Calculated properties

Task: estimate the HSE12 result for trigonal Ga2Ir2Sn (space group P-3m1).
Answer: electronic DOS in a window of about ±0.2 eV centered on the Fermi energy 0.314 states/eV per atom, arithmetic mean of the Voigt and Reuss shear moduli 53.85 GPa, VRH Young's modulus 146.9 GPa, elastic stiffness coefficient c11 261.9 GPa, elastic stiffness coefficient c12 127.0 GPa and elastic stiffness coefficient c13 137.0 GPa

Task: estimate the GAM result for orthorhombic Cu3Ni5 (space group Cmmm).
Answer: electronic DOS in a window of about ±0.2 eV centered on the Fermi energy 1.320 states/eV per atom, spin polarisation in the vicinity of the Fermi level -74.81 % and maximum site-projected spin moment 0.644 Bohr magnetons

Q: What does LDA give for CsCl-type RuSi (space group Pm-3m)?
A: The electronic DOS in a window of about ±0.2 eV centered on the Fermi energy is 0.128 states/eV per atom.

Task: estimate the r2SCAN result for Sc2IrAgAl4 (space group Amm2) (-1% biaxial strain in the (010) plane).
Answer: electronic DOS in a window of about ±0.2 eV centered on the Fermi energy 0.419 states/eV per atom, energy difference ΔE with respect to the unstrained lattice 2.199 meV per atom and mean in-plane normal stress in the tension-positive convention -1.933 GPa

Q: What does r²SCAN+D3(BJ) give for orthorhombic Hf2PPd (space group Cmcm)?
A: The electronic DOS in a window of about ±0.2 eV centered on the Fermi energy is 0.577 states/eV per atom.

Q: What does r²SCAN+rVV10 give for cubic O3SrV (space group Pm-3m)?
A: The electronic DOS in a window of about ±0.2 eV centered on the Fermi energy is 0.293 states/eV per atom, the spin polarisation in the vicinity of the Fermi level is 89.33 % and the maximum site-projected spin moment is 0.875 Bohr magnetons.

Q: What does optB86b-vdW give for Zr6CrSb2 (space group P-62m) (-1.5% uniaxial strain along [1-100])?
A: The electronic DOS in a window of about ±0.2 eV centered on the Fermi energy is 0.912 states/eV per atom.

Q: What does PBEsol give for tetragonal NpSbSe (space group P4/nmm)?
A: The electronic DOS in a window of about ±0.2 eV centered on the Fermi energy is 2.277 states/eV per atom, the spin polarisation in the vicinity of the Fermi level is 88.37 %, the arithmetic mean of the Voigt and Reuss shear moduli is 48.41 GPa, the VRH Young's modulus is 120.6 GPa, the elastic stiffness coefficient c11 is 141.8 GPa and the elastic stiffness coefficient c12 is 89.31 GPa.

Task: estimate the WC result for CrB-type YSi (space group Cmcm) (+2.25% shear strain between [001] and [010]).
Answer: electronic DOS in a window of about ±0.2 eV centered on the Fermi energy 0.545 states/eV per atom and average Fermi velocity 4.181 10⁵ m/s

Task: estimate the N12 result for hexagonal Ge2Ir3Pt (space group P-6m2).
Answer: electronic DOS in a window of about ±0.2 eV centered on the Fermi energy 0.413 states/eV per atom

Task: estimate the HSE06 result for cubic BeCaFeO6Sr (space group F-43m).
Answer: electronic DOS in a window of about ±0.2 eV centered on the Fermi energy 0.242 states/eV per atom, spin polarisation in the vicinity of the Fermi level -100 % and maximum site-projected spin moment 2.543 Bohr magnetons

Task: estimate the rev-vdW-DF2 result for trigonal Se4TaZr (space group P-3m1).
Answer: electronic DOS in a window of about ±0.2 eV centered on the Fermi energy 0.448 states/eV per atom

Task: estimate the OFR2 result for rhombohedral Cu4Pt3 (space group R3m) (external pressure of 1.5 GPa).
Answer: electronic DOS in a window of about ±0.2 eV centered on the Fermi energy 0.498 states/eV per atom

Task: estimate the PBEsol result for LaNiO2 (space group R-3m) (on the lattice of GdNiO2) (remark: doubtful).
Answer: electronic DOS in a window of about ±0.2 eV centered on the Fermi energy 1.163 states/eV per atom and spin polarisation in the vicinity of the Fermi level -100 %

Task: estimate the HSE06 result for tetragonal Ni2Si2Zr (space group I4/mmm) (biaxial ε∥ = -2%, (100) plane).
Answer: electronic DOS in a window of about ±0.2 eV centered on the Fermi energy 0.343 states/eV per atom, energy difference ΔE with respect to the unstrained lattice 11.24 meV per atom and mean in-plane normal stress in the tension-positive convention -6.875 GPa

Task: estimate the r2SCAN result for Ni3AgSn3 (space group Cm) (on the lattice of Ni3CuSn3).
Answer: electronic DOS in a window of about ±0.2 eV centered on the Fermi energy 0.489 states/eV per atom

Task: estimate the HSE06 result for cubic PtRu (space group Pm-3m) (in the RuAl lattice).
Answer: electronic DOS in a window of about ±0.2 eV centered on the Fermi energy 0.680 states/eV per atom and average Fermi velocity 7.648 10⁵ m/s

Task: estimate the rMS-RPBEl result for tetragonal AlCoCuRu (space group P4mm) ([001]–[110] shear strain: +2.25%).
Answer: electronic DOS in a window of about ±0.2 eV centered on the Fermi energy 0.902 states/eV per atom, average Fermi velocity 2.887 10⁵ m/s, spin polarisation in the vicinity of the Fermi level -44.43 % and maximum site-projected spin moment 1.239 Bohr magnetons

Task: estimate the HSE06 result for tetragonal GaMoRh6 (space group P4/mmm) (-1.2% axial strain in the [100] direction).
Answer: electronic DOS in a window of about ±0.2 eV centered on the Fermi energy 0.401 states/eV per atom, energy difference ΔE with respect to the unstrained lattice 2.519 meV per atom and axial stress under uniaxial loading (tensile positive) -5.031 GPa

Q: What does PBEsol give for rhombohedral Mo3Ti2 (space group R-3m) (in the V2Mo3 lattice)?
A: The electronic DOS in a window of about ±0.2 eV centered on the Fermi energy is 0.869 states/eV per atom.

Task: estimate the PBEsol result for orthorhombic BiInZr4 (space group Cmmm) (biaxial ε∥ = +2%, (100) plane).
Answer: electronic DOS in a window of about ±0.2 eV centered on the Fermi energy 0.783 states/eV per atom, energy difference ΔE with respect to the unstrained lattice 9.624 meV per atom and mean in-plane normal stress in the tension-positive convention 3.384 GPa

Q: What does r2SCAN give for tetragonal GeRh8 (space group I4/mmm) (biaxial ε∥ = -3%, (110) plane)?
A: The electronic DOS in a window of about ±0.2 eV centered on the Fermi energy is 1.327 states/eV per atom and the mean in-plane normal stress in the tension-positive convention is -10.16 GPa.

Q: What does HSE06 give for orthorhombic Cu3InSe6 (space group Cmmm)?
A: The electronic DOS in a window of about ±0.2 eV centered on the Fermi energy is 0.491 states/eV per atom.

Task: estimate the PBEsol result for monoclinic Cu2Ge4La3 (space group C2/m) (+1.2% axial strain in the [100] direction).
Answer: electronic DOS in a window of about ±0.2 eV centered on the Fermi energy 0.439 states/eV per atom, energy difference ΔE with respect to the unstrained lattice 1.022 meV per atom and axial stress under uniaxial loading (tensile positive) 1.486 GPa